Calculations on Li1 O2 (space group Fdd2) (spin-unpolarized) with DFT (r2SCAN) yield a formation energy per atom of -0.96 eV/atom.
With DFT (r2SCAN), we obtain for InGaO (space group P21/c) a formation energy per atom of -1.17 eV/atom.